According to MGGAC, Y5Bi4Se (I4/m) has a density of states within about 0.4 eV of the Fermi energy of 0.239 states/eV per atom.
At the PBEsol level, a neutral hafnium antisite on the antimony site in HfTiSb (P4/nmm) (supercell of 24 atoms) shows a density of states within about 0.4 eV of the Fermi energy of 0.804 states/eV per atom.
According to r²SCAN, a substitutional zirconium impurity at the lanthanum site in LaPd (Pnma) (25% Zr substitution) has a density of states within about 0.4 eV of the Fermi energy of 0.744 states/eV per atom.
At the r²SCAN level, rocksalt AmP shows a density of states within about 0.4 eV of the Fermi energy of 2.034 states/eV per atom, a spin polarization around the Fermi energy of 96.01 % and a maximum site-projected spin moment of 5.950 μB.
According to PBEsol, Pt3In2Sb (Cmcm) has a density of states within about 0.4 eV of the Fermi energy of 0.367 states/eV per atom, a Voigt–Reuss–Hill shear modulus of 38.78 GPa, an isotropic Young's modulus in the Voigt–Reuss–Hill (VRH) scheme of 106.5 GPa, a Poisson's ratio νH in the Hill approximation of 0.374, a polycrystalline longitudinal sound velocity of 3.854 km/s and a transverse sound velocity vt of the polycrystalline aggregate of 1.732 km/s.
According to r²SCAN, a substitutional gold impurity at the platinum site (site 1 of 2) in D022 VPt3 (1 in every 24 substituted) has a density of states within about 0.4 eV of the Fermi energy of 0.808 states/eV per atom, a spin polarization around the Fermi energy of 37.72 %, a M_tot per cell of 8.691 μB and a maximum site-projected spin moment of 1.429 μB.
At the LDA level, a neutral magnesium vacancy defect (site 2 of 3) in Mg5Zn (P4/mmm) (supercell of 54 atoms) shows a density of states within about 0.4 eV of the Fermi energy of 0.394 states/eV per atom.
At the HSE06 level, ErRu2Sn (I4/mmm) shows a density of states within about 0.4 eV of the Fermi energy of 0.696 states/eV per atom, a spin polarization around the Fermi energy of -8.57 % and a maximum site-projected spin moment of 3.034 μB.
At the PBEsol level, a neutral arsenic antisite on the selenium site in La4As3Se (P2/c) (supercell of 32 atoms) shows a density of states within about 0.4 eV of the Fermi energy of 0.252 states/eV per atom.
According to HSE12, CaRuCoSi2 (I-4m2) has a density of states within about 0.4 eV of the Fermi energy of 0.328 states/eV per atom.
According to HSE12s, Y5Ge3 (Fmmm) has a density of states within about 0.4 eV of the Fermi energy of 0.756 states/eV per atom.
According to PBEsol, Hf3ZrTi2Ge3 (Amm2) has a density of states within about 0.4 eV of the Fermi energy of 0.648 states/eV per atom and a HfTiGe–HfZrGe mixing energy (P-62m endmembers as reference) of 11.50 meV/atom.
At the r²SCAN level, a neutral phosphorus vacancy defect (next to 6 Hf and 3 Ti) in HfTiP (P31m) (supercell of 27 atoms) shows a density of states within about 0.4 eV of the Fermi energy of 0.654 states/eV per atom.
At the TM level, a substitutional manganese impurity at the copper site in YCuBC (P4/nmm) (1 in every 8 substituted) shows a density of states within about 0.4 eV of the Fermi energy of 0.291 states/eV per atom.
At the r²SCAN level, a neutral strontium vacancy defect in Sr2Au3Ga6 (P31m) (supercell of 33 atoms) shows a density of states within about 0.4 eV of the Fermi energy of 0.393 states/eV per atom.
According to r²SCAN, a neutral cobalt antisite on the selenium site in shandite Co3Sn2Se2 (R-3m) (supercell of 28 atoms) has a density of states within about 0.4 eV of the Fermi energy of 0.404 states/eV per atom, a spin polarization around the Fermi energy of -13.40 % and a maximum site-projected spin moment of 2.035 μB.